At the ωB97M-V//ωB97X-D3(BJ) level, the gas-phase dissociation Ga(NHMe)3⁻ → Ga(NHMe)2⁻ + NHMe (remark: not checked against measurements; the ion is at best metastable) shows a dissociation energy at 0 K of 1.67 eV.
At the ωB97M-V//ωB97X-D3(BJ) level, the gas-phase dissociation InMe(OEt)⁻ → InMe + OEt⁻ (remark: not checked against measurements) shows a dissociation energy at 0 K of 1.99 eV.
According to ωB97M-V//ωB97X-D3(BJ), the gas-phase dissociation Zr(MeCp)2Me⁻ → Zr(MeCp)Me⁻ + MeCp (remark: not checked against measurements; a ground state's spin is unsure) has a dissociation energy at 0 K of 4.61 eV.
According to ωB97M-V//ωB97X-D3(BJ), CO⁺ formation by elimination of neutral SiH2 from gas-phase SiH2(CO)⁺ (remark: not checked against measurements) has a dissociation energy at 0 K of 6.69 eV.
At the ωB97M-V//ωB97X-D3(BJ) level, removal of one neutral oxygen atom from HfOF⁺ in vacuum to leave HfF⁺ (remark: not checked against measurements; spin-contaminated) shows a dissociation energy at 0 K of 6.45 eV.
At the ωB97M-V//ωB97X-D3(BJ) level, the GaI⁻ + H dissociation channel of isolated GaHI⁻ (remark: not checked against measurements) shows a dissociation energy at 0 K of 2.76 eV.
At the ωB97M-V//ωB97X-D3(BJ) level, the LaH(NH2)⁻ + H dissociation channel of isolated LaH2(NH2)⁻ (remark: not checked against measurements) shows a dissociation energy at 0 K of 2.82 eV.
At the ωB97M-V//ωB97X-D3(BJ) level, F⁺ elimination from NbF3⁺ in vacuum to yield NbF2 (remark: not checked against measurements) shows a dissociation energy at 0 K of 14.82 eV.
At the ωB97M-V//ωB97X-D3(BJ) level, the gas-phase dissociation P(OEt)⁺ → P + OEt⁺ (rearranged) (remark: not checked against measurements) shows a dissociation energy at 0 K of 1.98 eV.
At the ωB97M-V//ωB97X-D3(BJ) level, the gas-phase dissociation BCl2⁻ → BCl + Cl⁻ (remark: not checked against measurements) shows a dissociation energy at 0 K of 1.22 eV.
According to ωB97M-V//ωB97X-D3(BJ), the gas-phase dissociation SiH3(NCO)⁺ → SiH3 + NCO⁺ (remark: not checked against measurements) has a dissociation energy at 0 K of 5.88 eV.
At the ωB97M-V//ωB97X-D3(BJ) level, the gas-phase reaction Ge(SH)2⁻ → Ge(SH) + SH⁻ (remark: not checked against measurements) shows a dissociation energy at 0 K of 1.87 eV.